Simulation summary

compound	space group	case	method	remark	photon energy at which absorption reaches 1 per μm [eV]
CsNd2CuSe4	Cmcm	gap: HSE06, wavelength: 589, thickness: 500	r2SCAN with independent particles and HSE06's gap, where absorption reaches 1 per μm	by direct transitions alone, 1.17 eV above the indirect gap	2.87
KNd2CuS4	Cmcm	gap: HSE06, wavelength: 589, thickness: 500	r2SCAN with independent particles and HSE06's gap, where absorption reaches 1 per μm	by direct transitions alone, 0.54 eV above the indirect gap	2.34
H2SiCO	Cmc21	gap: G0W0, wavelength: 193, thickness: 500	r2SCAN+rVV10 with independent particles and G0W0's gap, where absorption reaches 1 per μm	0.49 eV above the gap	8.05
LiCa6Co(SeO3)8	I-4	gap: HSE06, wavelength: 589, thickness: 500	r2SCAN+U with independent particles and HSE06's gap, where absorption reaches 1 per μm	-	1.80
Li15CuNi4(PO4)8	P1	gap: HSE06, wavelength: 589, thickness: 500	r2SCAN+U with independent particles and HSE06's gap, where absorption reaches 1 per μm	-	2.95
BaSrZrNbO6	R-3	gap: HSE06, wavelength: 589, thickness: 500	r2SCAN with independent particles and HSE06's gap, where absorption reaches 1 per μm	by direct transitions alone, 0.29 eV above the indirect gap	2.32
Ba3Si4Se	Pnma	gap: HSE06, wavelength: 589, thickness: 500	r2SCAN with independent particles and HSE06's gap, where absorption reaches 1 per μm	by direct transitions alone, 0.12 eV above the indirect gap	2.02
TlZnScSe3	R3m	gap: HSE06, wavelength: 589, thickness: 500	r2SCAN with independent particles and HSE06's gap, where absorption reaches 1 per μm	by direct transitions alone, 0.74 eV above the indirect gap	2.31
Ba2LuSi2O2S4F3	P4/mmm	gap: HSE06, wavelength: 589, thickness: 500	r2SCAN with independent particles and HSE06's gap, where absorption reaches 1 per μm	0.87 eV above the gap	4.89
Cu3PS4	Pmn21	gap: HSE06, wavelength: 589, thickness: 500	r2SCAN with independent particles and HSE06's gap, where absorption reaches 1 per μm	by direct transitions alone, 0.17 eV above the indirect gap	2.41
Sr2PtO4	Pbca	gap: HSE06, wavelength: 589, thickness: 500	r2SCAN with independent particles and HSE06's gap, where absorption reaches 1 per μm	-	2.24
LiBeVO4	I-4	gap: HSE06, wavelength: 589, thickness: 500	r2SCAN+U with independent particles and HSE06's gap, where absorption reaches 1 per μm	by direct transitions alone, 0.07 eV above the indirect gap	5.35
NdZnAsO	P4/nmm	gap: HSE06, wavelength: 589, thickness: 500	r2SCAN with independent particles and HSE06's gap, where absorption reaches 1 per μm	1.22 eV above the gap	2.83
SrPbTe2	I41/amd	gap: HSE06, wavelength: 589, thickness: 500	r2SCAN+rVV10 with independent particles and HSE06's gap, where absorption reaches 1 per μm	by direct transitions alone, 0.03 eV above the indirect gap	2.02
LiBaAl3N4	P42/m	gap: HSE06, wavelength: 589, thickness: 500	r2SCAN with independent particles and HSE06's gap, where absorption reaches 1 per μm	by direct transitions alone, 0.25 eV above the indirect gap	3.72
Gd8Si4O19	P1	gap: HSE06, wavelength: 589, thickness: 500	r2SCAN with independent particles and HSE06's gap, where absorption reaches 1 per μm	-	4.21
Pb3Hf2O10	Pbcn	gap: G0W0, wavelength: 589, thickness: 500	r2SCAN with independent particles and G0W0's gap, where absorption reaches 1 per μm	-	1.87
Li6MgTe4	Cmcm	gap: HSE06, wavelength: 589, thickness: 500	r2SCAN+rVV10 with independent particles and HSE06's gap, where absorption reaches 1 per μm	0.51 eV above the gap	3.75
Cs3VMo2(SO4)6	P-3	gap: HSE06, wavelength: 589, thickness: 500	r2SCAN+U with independent particles and HSE06's gap, where absorption reaches 1 per μm	0.62 eV above the gap	2.95